Calculated properties

DFT (PBEsol) predicts that barium strontium titanium oxide (Ba2SrTi3O9) (space group #99) (-1.5% biaxial strain in the (100) plane) has a computed direct gap Eg,dir of 2.137 eV.